Ru6Zn5P in Immm was studied in HSE06, where its computed band-gap energy equals 0.00 eV.

As3B7Sb4 in R3 (-1.2% biaxial strain parallel to (0001)) was studied in mTASK, where its orientationally averaged effective hole mass (harmonic average) equals 0.189 m0.

Within r²SCAN+SOC, B2 MnPd (-3% biaxial strain parallel to (111)) (remark: not the ground state) is found to have an average DOS within approximately ±0.2 eV of the Fermi level of 0.491 states/eV per atom, a maximum site-projected spin moment of 4.065 μ_B and a magnitude of the largest atomic orbital magnetic moment of 0.025 μ_B. As measured, unstrained MnPd (P4/mmm) has an ordered moment of 4.4 μB (for Mn, neutron diffraction).

Co8Ru in I4/mmm was studied in MACE-MPA-0 (machine-learned potential), where its mean atomic volume equals 11.3 Å3/atom.

Mg2Hf2SbAs in Cmcm (-0.5% biaxial strain in the (001) plane) was studied in HSE06, where its mean atomic volume equals 21.4 Å3/atom.

Within r2SCAN, Cu2InAlO4 in P2/m (+0.5% biaxial strain in the (100) plane) is found to have an electron band mass of 0.57 m0.

Within HSE06+D3, F8MgO2V2 in C2/m (+2% biaxial strain parallel to (001)) is found to have a distance from oxygen to the furthest atom in its first coordination sphere of 1.544 angstrom and a (001) out-of-plane strain of -1.772 %.

Within r2SCAN, Cd2HgMgSe4 in P3m1 is found to have a formation energy per atom of -0.80 eV per atom.